PBEsol on HSE06 geometries gives the F_{O}–N_{O} pair in ferroelectric orthorhombic HfO2 (charge -1, spin 1/2, on the O site with 3 Hf at a mean 2.10 Å and the O site with 4 Hf at a mean 2.18 Å, about C1 symmetry, nucleus: Hf with 7 O at 2.06 to 2.20 Å, 3.3 Å from the atom with the most spin) (remark: this charge is never the stable one; the electron may be partly the host's own) a Voronoi atomic spin population ρ of 0.085 electrons.

r2SCAN on HSE06 geometries gives the Al_{C}–V_{C} pair in diamond (C) (charge 0, spin 1/2, about Cs symmetry, nucleus: C with 4 C at 1.53 to 1.54 Å, 5.17 Å from the atom with the most spin, mean of 2 alike) a Voronoi atomic spin population ρ of 0.008 electrons.

HSE06 gives B on Si's site next to interstitial Na in α-quartz SiO2 in P3221 (charge +1, spin 1/2, about C1 symmetry, nucleus: Si with 4 O at 1.59 to 1.67 Å, 1.67 Å from the atom with the most spin) (remark: not fully relaxed) a Voronoi atomic spin population ρ of -0.006 electrons, a s contribution to the site's PAW-sphere spin magnetisation of -0.004 electrons and a site-projected net spin of p character (PAW sphere) of -0.009 electrons.

PBEsol on HSE06 geometries predicts that the W_{Hf}–V_{O} pair in Hf1 O4 Zr1 in Pc, no. 7 (polar orthorhombic phase, Hf and Zr in alternate (001) planes, charge 0, spin 1, on the O site with 2 Hf and 2 Zr at a mean 2.19 Å, about C1 symmetry, nucleus: Zr with 7 O at 2.04 to 2.29 Å, 3.46 Å from the atom with the most spin) has a Voronoi atomic spin population ρ of 0.011 electrons.

HSE06 gives the Si_{Hf}–Si_{Hf} pair in Hf1 O4 Si1 in I41/amd, no. 141 (charge +2, spin 1, about C1 symmetry, nucleus: Hf with 8 O at 2.08 to 2.33 Å, 4.01 Å from the atom with the most spin) a Voronoi atomic spin population ρ of -0.010 electrons, a site-projected net spin of p character (PAW sphere) of -0.001 electrons and an atomic d spin population ρ_d (PAW sphere) of -0.010 electrons.

HSE06 gives a complex of F substituting for C and vanadium substituting for Si in 4H-SiC (4H polytype, charge +3, spin 1/2, on the quasi-cubic site of C and the quasi-cubic site of Si, about C1 symmetry, nucleus: V with 4 C at 1.89 to 2.18 Å and 3 Si at 2.56 to 2.62 Å, part of the defect and with the most spin) a Voronoi atomic spin population ρ of 0.977 electrons, a s contribution to the site's PAW-sphere spin magnetisation of 0.007 electrons and an atomic d spin population ρ_d (PAW sphere) of 0.951 electrons.

r2SCAN on HSE06 geometries gives the Al_{Si}–Au_{Si} pair in Si (charge 0, spin 1, about C3v symmetry, nucleus: Si with 4 Si at 2.34 to 2.36 Å, 3.91 Å from the atom with the most spin, mean of 6 alike) (remark: the ground state is unsure) a Voronoi atomic spin population ρ of 0.033 electrons.

DD-PBE0 on HSE06 geometries predicts that Zn_{Y} in bixbyite Y2O3 (charge 0, spin 1/2, on the Y site with 6 O at a mean 2.28 Å, about C1 symmetry, nucleus: Y with 6 O at 2.23 to 2.37 Å, 2.37 Å from the atom with the most spin) (remark: a lower, rearranged state exists) has a Voronoi atomic spin population ρ of -0.006 electrons.

PBEsol on HSE06 geometries predicts that the Be_{Ga}–V_{As} pair in As1 Ga1 (charge -1, spin 1/2, about Cs symmetry, nucleus: Ga with 4 As at 2.45 to 2.46 Å, 4.13 Å from the atom with the most spin, mean of 2 alike) (remark: this charge is never the stable one) has a Voronoi atomic spin population ρ of 0.028 electrons.

PBEsol on HSE06 geometries gives Ge on Al's site next to Zr on Al's site in wurtzite AlN in P63mc (charge +1, spin 1/2, about Cs symmetry, nucleus: Zr with 5 N at 2.04 to 2.71 Å, part of the defect and with the most spin) (remark: this charge is never the stable one) a Voronoi atomic spin population ρ of 0.517 electrons.

PBEsol on HSE06 geometries predicts that interstitial Mn in zinc-blende SiGe in F-43m (an ordered alloy, charge +1, spin 2, about C3v symmetry, nucleus: Ge with 4 Si at 2.39 to 2.47 Å and 1 Mn at 2.83 Å, 2.83 Å from the atom with the most spin, mean of 3 alike) has a Voronoi atomic spin population ρ of 0.006 electrons.

HSE06 predicts that the Si_{Zr}–Si_{Zr} pair in m-ZrO2 (charge -1, spin 1/2, about C1 symmetry, nucleus: Zr with 7 O at 2.07 to 2.26 Å, 3.37 Å from the atom with the most spin) (remark: this charge is never the stable one) has a Voronoi atomic spin population ρ of 0.120 electrons, a s contribution to the site's PAW-sphere spin magnetisation of 0.009 electrons, a site-projected net spin of p character (PAW sphere) of 0.001 electrons and an atomic d spin population ρ_d (PAW sphere) of 0.081 electrons.

r2SCAN on HSE06 geometries predicts that the C_{B}–Si_{B} pair in h-BN (at the measured lattice, charge +1, spin 1/2, about C1 symmetry, nucleus: C with 3 N at 1.34 to 1.38 Å, part of the defect, 2.66 Å from the atom with the most spin) has a Voronoi atomic spin population ρ of 0.041 electrons.

HSE06 predicts that Ge on La's site next to a vacancy of O in hexagonal La2O3 in P-3m1 (charge 0, spin 1/2, on the O site with 4 La at a mean 2.39 Å, about Cs symmetry, nucleus: La with 6 O at 2.32 to 2.84 Å, 3.91 Å from the atom with the most spin) (remark: this charge is never the stable one) has a Voronoi atomic spin population ρ of 0.078 electrons, a s contribution to the site's PAW-sphere spin magnetisation of 0.002 electrons, a site-projected net spin of p character (PAW sphere) of 0.004 electrons, an atomic d spin population ρ_d (PAW sphere) of 0.018 electrons and a N_f↑ − N_f↓ in the atom's PAW sphere of 0.003 electrons.

r2SCAN on HSE06 geometries gives the Ta_{Sn}–V_{Sn} pair in rutile SnO2 (charge -2, spin 1/2, about C1 symmetry, nucleus: Sn with 6 O at 2.06 to 2.08 Å, 3.57 Å from the atom with the most spin) a Voronoi atomic spin population ρ of -0.001 electrons.

HSE06 gives the Ag_{Zn}–Ga_{Zn} pair in O1 Zn1 (charge +1, spin 1/2, about C1 symmetry, nucleus: Ag with 4 O at 2.08 to 2.43 Å, part of the defect and with the most spin) a Voronoi atomic spin population ρ of 0.443 electrons, a s contribution to the site's PAW-sphere spin magnetisation of -0.003 electrons, a site-projected net spin of p character (PAW sphere) of 0.004 electrons and an atomic d spin population ρ_d (PAW sphere) of 0.427 electrons.

r2SCAN on HSE06 geometries predicts that the V_{O}–V_{O} pair in O4 Si1 Zr1 in I41/amd, no. 141 (charge -1, spin 1/2, about C2 symmetry, nucleus: O with 1 Si at 1.61 Å and 2 Zr at 2.21 to 2.24 Å, 2.24 Å from the atom with the most spin, mean of 2 alike) (remark: this charge is never the stable one) has a Voronoi atomic spin population ρ of 0.030 electrons.

PBEsol on HSE06 geometries predicts that Hf_{Ga} in Ga1 P1 (charge 0, spin 1/2, about D2 symmetry, nucleus: Ga with 4 P at 2.35 to 2.36 Å, 3.9 Å from the atom with the most spin, mean of 4 alike, the higher in isotropic coupling's size of 2 such) has a Voronoi atomic spin population ρ of 0.011 electrons.

HSE06 predicts that the Ti_{In}–Zn_{In} pair in cubic In2O3 (charge +1, spin 1/2, on the In site with 6 O at a mean 2.19 Å and the In site with 6 O at a mean 2.19 Å, about C1 symmetry, nucleus: Ti with 6 O at 1.88 to 2.16 Å, part of the defect, 5.7 Å from the atom with the most spin) (remark: a lower, rearranged state exists) has a Voronoi atomic spin population ρ of 0.000 electrons.

r2SCAN on HSE06 geometries predicts that Cr on Si's site in Si2N2O in Cmc21 (charge +1, spin 1/2, about C1 symmetry, nucleus: Cr with 1 O at 1.70 Å and 3 N at 1.75 to 1.77 Å, part of the defect and with the most spin) has a Voronoi atomic spin population ρ of 1.057 electrons.

HSE06 predicts that the Al_{Ge}–S_{Ge} pair in Ge (at the measured lattice, charge 0, spin 1/2, about C3v symmetry, nucleus: Ge with 4 Ge at 2.45 Å, 7.92 Å from the atom with the most spin, mean of 6 alike) (remark: the cell is far too small for this state; sensitive to the k-mesh) has a Voronoi atomic spin population ρ of 0.008 electrons, a s contribution to the site's PAW-sphere spin magnetisation of 0.003 electrons and a site-projected net spin of p character (PAW sphere) of 0.001 electrons.

HSE06 predicts that Tc_{Al} in α-Al2O3 (charge +3, spin 1/2, about C1 symmetry, nucleus: Al with 6 O at 1.84 to 1.95 Å, 3.35 Å from the atom with the most spin) has a Voronoi atomic spin population ρ of 0.004 electrons, a s contribution to the site's PAW-sphere spin magnetisation of 0.001 electrons, a site-projected net spin of p character (PAW sphere) of 0.002 electrons and an atomic d spin population ρ_d (PAW sphere) of 0.001 electrons.

DD-PBE0 on HSE06 geometries predicts that Mg on In's site next to a vacancy of P in zinc-blende InP in F-43m (charge +1, spin 1/2, about C3v symmetry, nucleus: In with 3 P at 2.52 Å, with the most spin, mean of 3 alike) (remark: this charge is never the stable one) has a Voronoi atomic spin population ρ of 0.189 electrons.